PBEsol run on Rb2Mg2PSb (P4mm) finished: volume = 29.5 Å³/atom
HISS run on Al4 S1 Sb4 Zn1 (R3m), +3.38% [0001]/[1-100] shear strain finished: computed band gap = 1.37 eV
r²SCAN run on Ag1 S2 Sc1 (P-4m2) finished: lowest optical phonon at the zone centre (negative if imaginary) = 47.78 cm⁻¹
HSE06 run on Cu1 La2 N1 Zn1 (P4/mmm) finished: elastic constant C33 = 142.4 GPa, elastic constant C44 = 45.31 GPa, highest zone-centre vibration of the computed cell = 604.6 cm⁻¹, Poisson's ratio (Hill average) = 0.265, longitudinal speed of sound in a polycrystal = 4.583 km/s, transverse speed of sound in a polycrystal = 2.594 km/s
PBEsol run on Si4C3Ge (P-43m), +1.5% biaxial strain in the (001) plane (remark: doubtful) finished: resistivity at 300 K = 42.0 μΩ cm
LDA run on Cd4 O1 S3 (Cm) finished: energy of mixing from CdS and CdO in the P63mc structure = 50.73 meV/atom
PBEsol run on Hf1 Ni1 Zr2 (P4/mmm) finished: bulk modulus = 124 GPa
PET-OMat-S (machine-learned potential) run on vacancy-ordered double perovskite Cs2ZrBr6 (remark: without LO-TO splitting) finished: highest zone-center phonon = 213 cm-1
PBEsol run on KBaTa2O6 (Fm-3m) finished: bulk modulus = 201 GPa
PET-OMat-S+D3(BJ) (machine-learned potential) run on N9 Sb1 (R-3), 4 GPa finished: lowest optical phonon at the zone centre (negative if imaginary) = 72.99 cm⁻¹
LDA run on MgCd2F6 (P-31m), on the lattice of MgZn2F6 finished: computed band gap = 3.81 eV
HSE06 run on Ce1 Ge1 Li1 (P6_3/mmc) finished: computed band gap = 0.00 eV
r²SCAN run on Mn2FeNi (Pmm2) finished: lowest optical phonon at the zone centre (negative if imaginary) = 145.3 cm⁻¹
r²SCAN+D3(BJ) run on changchengite (IrBiS) finished: volume = 19.4 Å³/atom
PBEsol run on Au1 Pt1 Y2 (P4/mmm) finished: elastic constant C44 = 38.20 GPa, Drude plasma energy (mean over directions) = 6.123 eV, Drude plasma energy (in the basal plane) = 6.216 eV, Drude plasma energy (along c) = 5.931 eV, resistivity times mean free path, ρλ (mean over directions) = 8.934 10⁻¹⁶ Ω m², resistivity times mean free path, ρλ (in the basal plane) = 8.632 10⁻¹⁶ Ω m²
PBEsol run on Mg6NPSb2 (Fm-3m) finished: bulk modulus = 67 GPa